diamond cubic silicon, $\mathrm{Fe_{Si}}$ defect, charge -1, spin 5/2, about Td symmetry, nucleus: Fe with 4 Si at 2.39 Å, part of the defect and with the most spin by DD-PBE0 on HSE06 geometries → net unpaired spin inside the atomic Voronoi polyhedron 3.589 electrons
zircon-type hafnium silicate, $\mathrm{V_{O}}$ defect, charge -3, spin 1/2, about Cs symmetry, nucleus: Hf with 7 O at 2.09 to 2.38 Å and 1 Hf at 3.06 Å, 3.06 Å from the atom with the most spin by PBEsol on HSE06 geometries (remark: the state is in doubt) → net unpaired spin inside the atomic Voronoi polyhedron 0.097 electrons